Simulation summary

r2SCAN+rVV10 predicts that the band of the Hf-Cl stretch of Cl bonded to Hf (mixed with the Hf-O stretch of OH bonded to Hf and Si; the lower in wavenumber of 2 such; one mode per cell) at the reacting site after the step O-HfCl3* + MeOH → O-HfCl2(OMe)* + HCl (earlier: HfCl4 binds at O-H and loses Cl as HCl) on SiO2(101) (α-cristobalite, 4.9 single silanols/nm²) (cell area 1.6 nm²) (remark: the product may have lower forms) has a mean length of the stretching bonds of 2.390 Å and a Cartesian force constant between the bond's two atoms (along the bond) of 10.8 eV/Å².